DFT results

Compound & Case & Functional & Remark & Absolute height of the 1st of 4 peaks in the oxygen K-edge absorption spectrum [Mb] & O K-edge XAS peak cross-section (peak 2 of 4) [Mb] & Maximum cross-section of the 3rd of 4 peaks in the O K-edge absorption spectrum [Mb] & O K-edge XAS peak cross-section (peak 4 of 4) [Mb] \\
\hline
non-crystalline Ga-Zn oxide of metal composition Ga:Zn = 1:5 & O atom (neighbours Zn at 1.93 Å (which has 4 O), Zn at 1.96 Å (4 O), Zn at 1.99 Å (5 O), Zn at 2.10 Å (5 O)), defect-free quenched configuration #3, spectral broadening 1 eV, measured ZnO peak used as the energy calibration standard & LAK with a full core hole on r2SCAN geometries & not checked against measurements; a learned potential made the glass & 0.98 & 0.85 & 0.66 & 0.46 \\